First-principles data

Task: estimate the r²SCAN+rVV10 result for the band of the bend of CH bonded to two O (the lower in wavenumber of 2 such; one mode per cell) at the reacting site after the step O-Ru(C5H5)* + HCOOH → O-Ru(O2CH)* + CpH (earlier: RuCp2 binds at O-H and loses Cp as CpH) on hydroxylated (101) face of α-cristobalite SiO₂ with 4.9 OH nm⁻² present as single silanols (1.6 nm² cell) (remark: such values missed their lab check in r2SCAN+rVV10; the product may have lower forms).
Answer: harmonic vibrational wavenumber ν̃ 997 cm^-1 and harmonic frequency with H replaced by D 850 cm^-1